Computed values

## gaseous WOF, name: fluorooxotungsten
r²SCAN-D4//ωB97X-D3(BJ) results
remark: not checked against measurements; a ground state's spin is unsure
adiabatic electron affinity: 1.44 eV
first VDE of the corresponding monoanion: 1.58 eV